[DFT (r2SCAN)] Ag1 Sc4 (I4/mmm): interband contribution to ε_2 at 3 eV = 8.7, interband contribution to ε_2 at 5 eV = 3.1
[DFT (r2SCAN)] La1 Mn4 P12 (Im-3): average Bader charge of La = 1.63 e, average Bader charge of Mn = 0.67 e, average Bader charge of P = -0.36 e
[r²SCAN shifted to the HSE06 gap] B2 F10 H1 Nd1 (P2_1/m): long-wavelength refractive index = 1.40, optical permittivity ε_opt = 1.95, real refractive index (589 nm) = 1.40, double refraction at long wavelengths = 0.008, birefringence (λ = 589 nm) = 0.009, V_d = 120
[DFT (r2SCAN)] Pd1 Sb3 Zr2 (P-4m2): R(450 nm) = 44 %, R(550 nm) = 44 %, R(633 nm) = 51 %, R(650 nm) = 54 %
[DFT (r2SCAN)] Cu1 Ge1 Sc1 (P-62m): ε_1 at 633 nm = 7.5, ε_2 at 633 nm = 20
[DFT (r2SCAN)] Sr3Zn4Ge4 (Immm): Sr 4d partial density of states at the Fermi level per eV per Sr atom = 0.41, Zn 3d partial density of states at the Fermi level per eV per Zn atom = 0.009, Ge 4s partial density of states at the Fermi level per eV per Ge atom = 0.008, Ge 4p partial density of states at the Fermi level per eV per Ge atom = 0.25
[DFT (r2SCAN)] Zr3MoRh2 (P4/mmm): R(450 nm) = 53 %, R(550 nm) = 55 %, R(633 nm) = 56 %, R(650 nm) = 56 %
[DFT (r2SCAN)] Ga10 La2 Mn1 (I4/mmm): magnetic moment per atom = 0.21 μ_B/atom
[r²SCAN+U] F1 Mn1 O1 (R-3m): m_e* = 0.89 m_e
[r²SCAN+rVV10] Ba1 Ge2 La2 S8 (Cc): shear modulus = 14.4 GPa, Young's modulus E = 38.9 GPa, transverse contraction ratio = 0.35, ρ = 4.05 g/cc, bulk modulus under hydrostatic loading = 41.1 GPa, universal anisotropy index (5G_V/G_R + K_V/K_R − 6) = 0.46
[r²SCAN+U] O12 P3 Sn1 Ti2 (R-3c): shear modulus = 59.3 GPa, Young's modulus E = 155 GPa, transverse contraction ratio = 0.31, ρ = 3.46 g/cc, bulk modulus under hydrostatic loading = 134 GPa, universal anisotropy index (5G_V/G_R + K_V/K_R − 6) = 0.05
[r²SCAN+rVV10] C10H8BrN3O2 (P-1): electron mass 9° off the [1−10] direction = 3.3 m_e, electron mass 11° off the [110] direction = 32 m_e